{"compound": "zinc-blende MgSe", "space_group": "F-43m", "method": "the study of doping limits (r²SCAN, against HSE06's band edges)", "p-type doping limit above the VBM [eV]": 0.38, "CBM energy minus n-type Fermi-level pinning energy [eV]": -0.75, "max(n-type doping limit below CBM, p-type doping limit above VBM) [eV]": 0.38}
{"compound": "K16ZnO2(CN2)7", "space_group": "C2/m", "method": "r²SCAN+rVV10", "K0 [GPa]": 36}
{"compound": "LuCaLi3SiN4", "space_group": "#11", "method": "r²SCAN+U ΔSCF, scaled to measurement", "estimated E_abs (Ce³⁺, lowest 4f→5d) [eV]": 1.89}
{"compound": "FeBi2NaO6", "space_group": "#146", "system": "(10-14) face", "method": "r²SCAN+U+rVV10", "remark": "may be polar", "surface energy σ [J/m2]": 0.93}
{"compound": "MoZrO4", "space_group": "#141", "method": "r²SCAN+U", "modulus of elasticity in shear [GPa]": 141, "modulus of elasticity in tension [GPa]": 360}
{"compound": "Fe4CoTe4", "space_group": "#79", "method": "r²SCAN", "remark": "the magnetic order is undecided", "largest atomic magnetic moment [μB]": 3.01, "volume magnetization μ0M [T]": 0.00, "abs(P(EF)) [%]": 0.00}
{"compound": "CsV7O16", "space_group": "P-4", "method": "r²SCAN", "remark": "the magnetic order is undecided", "magnetic moment [Bohr magnetons per atom]": 0.08}
{"compound": "In4Ga3O13As", "space_group": "#148", "method": "r²SCAN", "V/N [Å3/atom]": 12.0}